DFT results

We ran GGA-PBEsol on Pd₆Sb₂P (space group No. 189) and found that its enthalpy of formation is -0.44 eV atom⁻¹.
We ran LDA on TaRh2Al (space group P4/mmm) (remark: doubtful: it includes the strain energy of another functional's geometry) and found that its enthalpy of formation is -0.81 eV atom⁻¹.
When Mo3Ru5 (space group P-6m2) is calculated with HSE06 (remark: doubtful: it includes the strain energy of another functional's geometry), the enthalpy of formation is 0.10 eV atom⁻¹.
We ran HSE06 on Tl₂Cu₂HfSe₄ (space group No. 12) and found that its enthalpy of formation is -0.79 eV atom⁻¹.